Simulation summary

When Te substituting for S in MgCu2SiSSe3 (Cm) (1 in 4) is calculated with optB88-vdW (remark: doubtful: it includes the strain energy of another functional's geometry), the substitution energy is 1.7 eV.
When a (11-20)-oriented surface of ordered V2In0.5Ga0.5C (#187) (7.4 Å film) is calculated with HSE06, the density of states within about 0.2 eV of the Fermi level is 0.415 states/eV per atom.
When a (010)-oriented surface of SrS3 (#41) (4.0 Å film) is calculated with HISS, the theoretical smallest direct gap is 3.079 eV.
When Mg on the In site in Pd2ZnIn (#123) (1 in 8) is calculated with PBEsol, the substitution energy is -0.7 eV.
When CsKTaBr4I2 (#119) is calculated with r2SCAN, the density is 4.609 g/cm³, the mean distance to the nearest neighbour is 2.905 Å, the lattice constant a is 7.732 Å, the lattice constant c is 11.16 Å, the mean distance from Cs to its 12 nearest neighbours is 3.896 Å and the mean distance from K to its 12 nearest neighbours is 3.896 Å.
When TaIrCu2Ni2 (#44) is calculated with LDA, the density of states within about 0.4 eV of the Fermi level is 0.741 states/eV per atom.
We ran HSE06 on Se on the S site in Y2CuS2Te2O14 (#2) (1 in 6) and found that its theoretical gap between filled and empty levels is 4.114 eV, its net spin moment of the cell is 3 μB and its largest spin moment on one atom is 0.775 μB.
When LaMnF5 (#15) is calculated with r2SCAN (remark: not the ground state), the largest spin moment on one atom is 4.381 μB.
When Ti3Se4 (#12) is calculated with PBEsol+DMFT, the largest lasting moment of a d shell in the paramagnet is 0.534 μB, the largest instantaneous moment of a d shell is 1.601 μB and the mass enhancement of the quasiparticles is 1.434.
When Cu2CoBr4 (I-42m) is calculated with HSE06, the theoretical band gap is 2.8 eV.
We ran r2SCAN+SOC on a (110)-oriented surface of BaCaZn (#129) (10.9 Å film) and found that its density of states within about 0.2 eV of the Fermi level is 1.000 states/eV per atom.
When HfPdSi (#157) is calculated with r2SCAN, the lattice constant a is 6.588 Å and the lattice constant c is 3.855 Å.